First-principles data

compound; method; remark; electron barrier [eV]; hole barrier [eV]
Chevrel-phase Mo3Te4(11-20)/tetragonal AlGaAs2(100) [zincblende (110)] contact; r²SCAN+rVV10 with HSE06 band edges; this method failed a lab check: a barrier's change between two metals on one substrate; 1.07; 0.684
interface between PdSi and GaAs(100); r²SCAN with HSE06 band edges; "this method failed a lab check: a barrier's change between two contacts on one III–V crystal; this method failed a lab check: a barrier's change between two nitrides or other such compounds on Si or Ge"; 0.731; 0.494